DFT results

We ran HISS on (O2)_i in amorphous In–Ga–Zn–O (In:Ga:Zn = 4:1:1) (void-edge site that at charge 0 holds triplet O2 bound end-on to Zn, O–Zn = 2.33 Å, distal O not bonded to a metal) (remark: a learned potential made the glass; not checked against measurements, and a related check on crystals missed; one site in one model) and found that its transition level below conduction band (0/-2) is 0.80 eV, its transition level below conduction band (0/-1) is 0.78 eV and its transition level below conduction band (-1/-2) is 0.82 eV.
We ran r²SCAN with spin–orbit coupling + Boltzmann transport with a constant relaxation time on Pd5InAs (P4/mmm) (r2SCAN structure) (remark: the same calculation in r2SCAN missed its lab check on Hall coefficients for a constant mean free path; a component's sign depends on the scattering that is assumed) and found that its ordinary weak-field Hall coefficient at 295 K (negative if electron-like) (field along a) is 2.36 ×10⁻¹⁰ m³/C, its ordinary weak-field Hall coefficient at 295 K (negative if electron-like) (field along c) is 3.25 ×10⁻¹⁰ m³/C and its ordinary weak-field Hall coefficient at 295 K (negative if electron-like) (averaged over directions) is 2.66 ×10⁻¹⁰ m³/C.
When amorphous In-Sn oxide (In:Sn = 5:1) is calculated with r²SCAN (remark: a learned potential made the glass; not checked against measurements), the share of O atoms with coordination number 2 is 0 %, the share of O atoms with coordination number 3 is 41 %, the share of O atoms with coordination number 4 is 58 % and the share of O atoms with coordination number 5 is 1 %.
We ran rev-vdW-DF2//r²SCAN+rVV10 on SiCl4 adsorbed on the clean adatom–rest-atom reconstructed Si(111)-(2×2) surface (molecularly adsorbed at 0.65 per nm²) (remark: the same calculation in r2SCAN+rVV10 missed its lab check; at best metastable, as a reacted form is lower in r2SCAN+rVV10) and found that its adsorption energy (negative if bound) is -0.49 eV.
We ran transition-state theory on rev-vdW-DF2//r²SCAN+rVV10 (no better than guessing on published processes) on the initial uptake of RuO4 after the inhibitor thiophene (100 Pa; a layer with a one-molecule gap in each cell wherever it stays) on bare Ru(0001) versus methylated amorphous SiO2 (SiOCH model) with 2.8 Si-CH3 per nm² and 1.4 OH per nm² (P_prec = 10 Pa) (remark: this method missed its lab check on sticking probabilities; first steps on ideal surfaces, not a film's selectivity; one patch of a glass that a learned potential made; the slab may have a lower form; this approach missed its lab check on selectivity; uptake on Ru(0001) may be too high; uptake on SiOCH may be too low) and found that its log10 of the uptake rate on Ru(0001) over that on SiOCH (150 °C) is 13.8, its log10 of the uptake rate on Ru(0001) over that on SiOCH (250 °C) is 11.9 and its log10 of the uptake rate on Ru(0001) over that on SiOCH (350 °C) is 10.6.
When the reaction Si2H6* + Cl* → SiH3SiH2* + HCl* on Si-terminated Mo3Si(110) is calculated with rev-vdW-DF2 (remark: not checked against measurements; an adsorbate has partly split), the reaction energy (each species adsorbed separately) is 0.45 eV.
When the gas-phase dissociative electron attachment e⁻ + SiH2(thf) → SiH(thf) + H⁻ (thf: tetrahydrofuran) is calculated with CCSD(T)//ωB97X-D3(BJ) (remark: not checked against measurements), the thermochemical threshold energy at 0 K is 2.58 eV.
When the elementary step TiBr* → Ti* + Br* on the Al-terminated (110) surface of γ-phase TiAl is calculated with harmonic transition-state theory on rev-vdW-DF2 (remark: this method missed its lab check on barriers), the log10 of the forward rate constant in s⁻¹ (200 °C) is 2.6, the log10 of the forward rate constant in s⁻¹ (300 °C) is 4.3, the log10 of the forward rate constant in s⁻¹ (400 °C) is 5.5 and the log10 of the backward rate constant in s⁻¹ (300 °C, per site at unit coverages) is 11.9.